Computed values

[LAK on r²SCAN geometries] C2/m β-Ga2O3 with 8.33% Ta-for-Ga substitution (3.2×10²¹ dopants per cm³), ordered array of neutral impurities, 6 nearest-neighbor O, pure host's r2SCAN lattice, spin-orbit coupling neglected (remark: not checked against measurements; dopant states pin the Fermi level, so the carrier count is an estimate): mean energy of the minority-spin Ta d level in the conduction band (above the valence band edge) = 6.17 eV, bottom of the minority-spin Ta d level in the conduction band (above the valence band edge) = 5.79 eV, top of the minority-spin Ta d level in the conduction band (above the valence band edge) = 6.67 eV, degree of filling of the minority-spin tantalum d impurity level lying in the conduction band = 0.0 %, share on Ta of the minority-spin Ta d level in the conduction band = 64 %